Calculations on the (001) face of SrCa2Te3 (Immm) (film thickness 13.6 Å) with HSE06 yield a surface energy of 0.67 J/m². Calculations on the (001) face of Ca2Pd2Au3 (C2/m) (film thickness 6.4 Å) with PBEsol yield a surface energy of 1.27 J/m². With SevenNet-0 (machine-learned potential), we obtain for the (11-20) face of Ti3CoS6 (R-3) (film thickness 11.5 Å) a surface energy of 0.51 J/m². Calculations on the (10-11) surface of Pd2AgSn4 (R-3m) (3.7 Å film) with r2SCAN yield a surface energy of 0.68 J/m².